Simulation summary

Formula  Space group  experiment  Theory  Bulk resistivity at room temperature [uOhm cm]
Al2CuHo  Cmcm, no. 63  -  r2SCAN  31.3
AgLi4Pd3  P-6m2, no. 187  -  r2SCAN  4.1
LaCuSb2  P4/nmm  -  r2SCAN  41.7
Mg2Rh4SnTl  P4/mmm, no. 123  -  r2SCAN  4.5
BaSi2Zn2  I4/mmm, no. 139  -  r2SCAN  23.4
LiSb2Th  P4/nmm, no. 129  -  PBEsol  21.4
BH4K3Rb  P-4m2, no. 115  -  PBEsol  21.7
CaRuAsF  P4/nmm  -  r2SCAN  29.1
CeLaSi4  P6/mmm, no. 191  -  PBEsol  28.3
GaLaSi  I41md, no. 109  -  r2SCAN  62.2
PdSb3Zr2  P-4m2, no. 115  -  r2SCAN  40.4
V2GeC  P63/mmc  resistivity 36 μΩ cm (300 K)  r2SCAN  29.2
AsKRh  P4/nmm, no. 129  -  r2SCAN  40.1
AlBa4Ge3  Pmm2, no. 25  -  PBEsol  152.2
Mg2TiB6  P6/mmm  -  r2SCAN  9.7
Lu2PbC  P63/mmc  -  r2SCAN  39.4